Computed values

[r2SCAN on HSE06 geometries] HfZrO4 in Pc, fluorine substituting for oxygen next to yttrium substituting for hafnium, polar orthorhombic phase, Hf and Zr in alternate (001) planes, charge -1, spin 1/2, on the O site with 1 Hf and 2 Zr at a mean 2.11 Å, about C1 symmetry, nucleus: Hf with 7 O at 2.05 to 2.25 Å, 3.23 Å from the atom with the most spin (remark: hardly checked against measurements for such a metal; this charge is never the stable one; the isotropic part lacks core polarization): isotropic ¹⁷⁷Hf hyperfine coupling a = -13.1 MHz, axial ¹⁷⁷Hf hyperfine coupling b (A∥ = a + 2b) = 2.97 MHz